First-principles data

Q: What does LAK give for the (010) facet of HfGeO4 (space group Cmmm) (d_slab = 13.3 Å)?
A: The ionization potential (IP) is 7.73 eV.

Task: estimate the HISS result for the (11-20) facet of MgHg2ZnS4 (space group R3m) (d_slab = 6.0 Å).
Answer: calculated minimum direct band gap 3.066 eV

Task: estimate the HSE06 result for the (001) facet of CaIrInGa2Al (space group Pmma) (d_slab = 14.2 Å) (remark: doubtful: it includes the strain energy of another functional's geometry).
Answer: surface formation energy 1.08 J/m2

Q: What does GGA-PBEsol give for a neutral indium-on-gallium antisite (site 1 of 4) in MgIn2Ga9 (space group P4/mmm) (24-site supercell)?
A: The near-Fermi-level density of states (DOS, window half-width ≈ 0.4 eV) is 0.412 states/eV per atom.

Q: What does r²SCAN give for the (110) facet of Ta3Nb4Rh (space group P4/mmm) (d_slab = 4.6 Å)?
A: The average distance from each atom to its closest neighbor is 2.650 angstrom, the height difference between the highest and lowest nuclei in the film is 2.311 angstrom and the minimum distance between any two atoms is 2.584 angstrom.

Task: estimate the optPBE-vdW result for a film, in (101) orientation, of NiCuIn4 (parent-cubic {111} orientation, with a thickness of about 7 Å).
Answer: near-Fermi-level density of states (DOS, window half-width ≈ 0.2 eV) 0.494 states/eV per atom

Q: What does r²SCAN give for cadmium incorporated on the gold sublattice in AuZnGe (space group F-43m) (1/8 substitution) (remark: doubtful)?
A: The energy of substitution is 0.95 eV.

Task: estimate the GGA-PBEsol result for nickel incorporated on the aluminum sublattice (11-fold site) in Cu2Al3 (space group P-3m1) (1/18 substitution) (remark: doubtful).
Answer: energy of substitution -0.85 eV

Q: What does GGA-PBEsol give for the (11-20) surface of TiCrC (space group R3m) (10.3 Å film)?
A: The near-Fermi-level density of states (DOS, window half-width ≈ 0.2 eV) is 0.889 states/eV per atom.

Task: estimate the HSE06 result for TaTiNb2Zn12 (space group I4/mmm) (remark: doubtful: it includes the strain energy of another functional's geometry).
Answer: E_form -0.14 eV atom⁻¹

Task: estimate the TASK result for the (010) facet of TiTaPtAl3 (space group Amm2) (d_slab = 11.6 Å).
Answer: E_vac − E_F 3.98 eV

Task: estimate the Stillinger-Weber (force field) result for Cd3Zn2S5 (space group Imm2).
Answer: V/N 22.7 Å3/atom